Calculated properties

At the CCSD(T)//ωB97X-D3(BJ) level, gaseous MoSCl2 (name: dichlorosulfidomolybdenum) (remark: not checked against measurements; spin-contaminated) shows a vertical detachment energy (VDE) of the anion of 2.58 eV.
According to ωB97M-V//ωB97X-D3(BJ), gaseous CoCl3 (name: cobalt trichloride) (remark: not checked against measurements; not a one-electron transition, so may not be a spectrum's first strong band) has a vertical detachment energy (VDE) of the anion of 5.04 eV.
According to ωB97M-V//ωB97X-D3(BJ), gaseous CH2OH (name: hydroxymethyl radical) (remark: not checked against measurements; the ion is at best metastable) has a vertical detachment energy (VDE) of the anion of 0.65 eV.
At the ωB97M-V//ωB97X-D3(BJ) level, gaseous C2H5 (name: ethyl radical) (remark: not checked against measurements; more diffuse functions might bind the anion more; the ion is at best metastable) shows a vertical detachment energy (VDE) of the anion of 0.17 eV.
According to ωB97M-V//ωB97X-D3(BJ), gaseous tBu-dad (name: 1,4-di-tert-butyl-1,4-diazabutadiene) (remark: not checked against measurements) has a vertical detachment energy (VDE) of the anion of 0.59 eV.
According to B2GP-PLYP-D3(BJ)//ωB97X-D3(BJ), gaseous OsF (name: osmium monofluoride) (remark: not checked against measurements) has a vertical detachment energy (VDE) of the anion of 2.16 eV.
At the ωB97M-V//ωB97X-D3(BJ) level, gaseous Mo(NH2) (name: amidomolybdenum) (remark: not checked against measurements) shows a vertical detachment energy (VDE) of the anion of 0.63 eV.
According to ωB97M-V//ωB97X-D3(BJ), gaseous MnI3 (name: manganese triiodide) (remark: not checked against measurements; includes a large, rough spin-orbit shift; spin-contaminated; probably a little low, as the bonds to iodine come out too short) has a vertical detachment energy (VDE) of the anion of 4.83 eV.
According to ωB97M-V//ωB97X-D3(BJ), gaseous LaCp2 (name: bis(cyclopentadienyl)lanthanum) (remark: not checked against measurements; a ground state's spin is unsure; spin-contaminated; not a one-electron transition, so may not be a spectrum's first strong band) has a vertical detachment energy (VDE) of the anion of 0.36 eV.
According to PBE0-D3(BJ)//ωB97X-D3(BJ), gaseous IrClBr3 (name: tribromochloroiridium) (remark: not checked against measurements) has a vertical detachment energy (VDE) of the anion of 4.42 eV.
According to PBE0-D3(BJ)//ωB97X-D3(BJ), gaseous RuF2(CO)2 (name: dicarbonyldifluororuthenium) (remark: not checked against measurements) has a vertical detachment energy (VDE) of the anion of 4.32 eV.
At the ωB97M-V//ωB97X-D3(BJ) level, gaseous Rh(NH2) (name: amidorhodium) (remark: not checked against measurements; spin-contaminated; not a one-electron transition, so may not be a spectrum's first strong band) shows a vertical detachment energy (VDE) of the anion of 0.82 eV.
At the PBE0-D3(BJ)//ωB97X-D3(BJ) level, gaseous C4H2 (name: butadiyne) (remark: not checked against measurements; the ion is at best metastable) shows a vertical detachment energy (VDE) of the anion of 0.96 eV.
At the PBE0-D3(BJ)//ωB97X-D3(BJ) level, gaseous SiEtF3 (name: ethyltrifluorosilane) (remark: not checked against measurements; the ion is at best metastable) shows a vertical detachment energy (VDE) of the anion of 1.69 eV.
According to ωB97M-V//ωB97X-D3(BJ), gaseous TaCl2Br (name: bromodichlorotantalum) (remark: not checked against measurements) has a vertical detachment energy (VDE) of the anion of 1.82 eV.
According to r2SCAN-D4//ωB97X-D3(BJ), gaseous ZrCl(OH) (name: chloro(hydroxo)zirconium) (remark: not checked against measurements) has a vertical detachment energy (VDE) of the anion of 0.90 eV.
At the B2GP-PLYP-D3(BJ)//ωB97X-D3(BJ) level, gaseous RhCp(N2) (name: (cyclopentadienyl)(dinitrogen)rhodium) (remark: not checked against measurements) shows a vertical detachment energy (VDE) of the anion of 1.61 eV.
According to B2GP-PLYP-D3(BJ)//ωB97X-D3(BJ), gaseous Et2S2 (name: diethyl disulfide) (remark: not checked against measurements) has a vertical detachment energy (VDE) of the anion of 1.81 eV.
According to CCSD(T)//ωB97X-D3(BJ), gaseous CoI (name: cobalt monoiodide) (remark: not checked against measurements; includes a large, rough spin-orbit shift; a ground state's spin is unsure; probably a little low, as the bonds to iodine come out too short) has a vertical detachment energy (VDE) of the anion of 1.59 eV.
At the ωB97M-V//ωB97X-D3(BJ) level, gaseous nPr (name: propyl radical) (remark: not checked against measurements; the ion is at best metastable) shows a vertical detachment energy (VDE) of the anion of 0.28 eV.
According to PBE0-D3(BJ)//ωB97X-D3(BJ), gaseous ZnEt2(thf) (name: diethyl(tetrahydrofuran)zinc) (remark: not checked against measurements; the ion is at best metastable) has a vertical detachment energy of the anion (weakly bound fragments) of 0.35 eV.
According to CCSD(T)//ωB97X-D3(BJ), gaseous FCN (name: cyanogen fluoride) (remark: not checked against measurements) has a vertical detachment energy (VDE) of the anion of 2.19 eV.
At the B2GP-PLYP-D3(BJ)//ωB97X-D3(BJ) level, gaseous CF3Cl (name: chlorotrifluoromethane) (remark: not checked against measurements; spin-contaminated) shows a vertical electron detachment energy of the strongly stretched anion of 3.43 eV.
At the B2GP-PLYP-D3(BJ)//ωB97X-D3(BJ) level, gaseous ZrCl(OH)3 (name: chlorotrihydroxozirconium) (remark: not checked against measurements; the ion is at best metastable) shows a vertical detachment energy (VDE) of the anion of 1.44 eV.
At the CCSD(T)//ωB97X-D3(BJ) level, gaseous Co(OAc) (name: (acetato)cobalt) (remark: not checked against measurements) shows a vertical detachment energy (VDE) of the structurally rearranged anion of 2.00 eV.
According to CCSD(T)//ωB97X-D3(BJ), gaseous VI (name: vanadium monoiodide) (remark: not checked against measurements; a ground state's spin is unsure; probably a little low, as the bonds to iodine come out too short) has a vertical detachment energy (VDE) of the anion of 1.42 eV.
According to CCSD(T)//ωB97X-D3(BJ), gaseous GaMe3(NH3) (name: amminetrimethylgallium) (remark: not checked against measurements; the ion is at best metastable) has a vertical detachment energy of the anion (weakly bound fragments) of 0.83 eV.
According to CCSD(T)//ωB97X-D3(BJ), gaseous WS2 (name: tungsten disulfide) (remark: not checked against measurements) has a vertical detachment energy (VDE) of the anion of 2.93 eV.
At the r2SCAN-D4//ωB97X-D3(BJ) level, gaseous Me2SO2 (name: dimethyl sulfone) (remark: not checked against measurements; the ion is at best metastable) shows a vertical detachment energy of the anion (weakly bound fragments) of 2.60 eV.
According to r2SCAN-D4//ωB97X-D3(BJ), gaseous ScCl2 (name: scandium dichloride) (remark: not checked against measurements; an electronic state is unsure; not a one-electron transition, so may not be a spectrum's first strong band) has a vertical detachment energy (VDE) of the anion of 1.45 eV.
According to r2SCAN-D4//ωB97X-D3(BJ), gaseous SiF2(NH3) (name: amminedifluorosilicon) (remark: not checked against measurements; the ion is at best metastable) has a vertical detachment energy of the anion (weakly bound fragments) of 0.95 eV.
At the PBE0-D3(BJ)//ωB97X-D3(BJ) level, gaseous BCl2(NHMe) (name: dichloro(methylamino)borane) (remark: not checked against measurements; the ion is at best metastable) shows a vertical detachment energy (VDE) of the anion of 0.77 eV.